zincblende silicon carbide, C vacancy, N↑ − N↓ equivalent to 0 μB at q = +2 and 1 μB at q = +1 by r2SCAN + one-dimensional multiphonon theory with HSE06 coupling (remark: from an extrapolated curve; other routes probably dominate; such values missed their lab check badly, and real capture can be far faster) → direct multiphonon capture cross-section at 300 K (electron capture at charge +2) 2.2e-18 cm²